Calculated properties

## CdPbSn2Be2Se6 in Pm
PBEsol results
average nearest-neighbor distance around Pb (CN = 7): 3.120 Å
average nearest-neighbor distance around Cd (CN = 7): 3.053 Å

## monoclinic Pb$_{2}$Ga$_{2}$Au$_{5}$ in C2/m, No. 12
r2SCAN results
average nearest-neighbor distance around Pb (CN = 7): 3.023 Å